First-principles data

compound, symmetry, system, method, remark, ¹⁷⁷Hf principal hyperfine coupling constant (smallest in magnitude) [MHz], ¹⁷⁷Hf A-tensor eigenvalue of intermediate magnitude [MHz], largest-magnitude principal value of the ¹⁷⁷Hf hyperfine tensor [MHz]
monoclinic HfO₂, "P2₁/c, No. 14", "(W_{Hf} + Sn_{Hf}) complex, charge 0, spin 1, about C1 symmetry, nucleus: Hf with 7 O at 2.04 to 2.25 Å, 3.41 Å from the atom with the most spin", HSE06, hardly checked against measurements for such a metal; the isotropic part lacks core polarization, 5.46, 5.78, 6.26